r2SCAN+rVV10 run on HfCu2Br6 [R-3, no. 148] finished: electron mass (in the ab plane) = 0.86 m_e, electron mass (along c) = 1.2 m_e
r2SCAN+rVV10 run on SrSc2Se4 [Cmcm] finished: electron mass (along a) = 0.32 m_e, electron mass (along b) = 0.78 m_e, electron mass (along c) = 1.3 m_e
DFT-r2SCAN run on TbKP4O12 [P2_1, no. 4] finished: electron mass (at 8° from the normal to the bc plane) = 0.52 m_e, electron mass (along b) = 0.55 m_e, electron mass (at 8° from c) = 0.57 m_e
DFT-r2SCAN run on NpK2CsO4 [C2/m, no. 12] finished: electron mass (at 2° from [101]) = 0.62 m_e, electron mass (along b) = 1.9 m_e, electron mass (at 22° from c) = 2.8 m_e
r2SCAN+rVV10 run on SnMgTl2Se4 [I-42m, no. 121] finished: electron mass (in the ab plane) = 0.40 m_e, electron mass (along c) = 0.42 m_e
r2SCAN+U run on Pu2CoBa3O9 [P-3m1, no. 164] finished: electron mass (in the ab plane) = 21 m_e
r2SCAN+rVV10 run on CdBi4S7 [Cm, no. 8] finished: electron mass (along b) = 0.15 m_e, electron mass (along a) = 0.27 m_e, electron mass (normal to the ab plane) = 21 m_e
r2SCAN+rVV10 run on CH3Cl [Cmc2_1, no. 36] finished: electron mass (along b) = 0.72 m_e, electron mass (along c) = 1.1 m_e, electron mass (along a) = 1.1 m_e
DFT-r2SCAN run on Nb3Ba7O15 [P1, no. 1] finished: electron mass (along a) = 3.5 m_e
r2SCAN+rVV10 run on SnSr2Te2S2 [P2_1/m, no. 11] finished: electron mass (at 2° from c) = 0.11 m_e, electron mass (along b) = 1.2 m_e, electron mass (at 2° from the normal to the bc plane) = 1.6 m_e
DFT-r2SCAN run on CuAg2BaF6 [P2_1/c, no. 14] finished: electron mass (along b) = 6.7 m_e, electron mass (along a) = 7.5 m_e
DFT-r2SCAN run on Ba3PbCl4F4 [P4mm] finished: electron mass (in the ab plane) = 0.68 m_e, electron mass (along c) = 3.5 m_e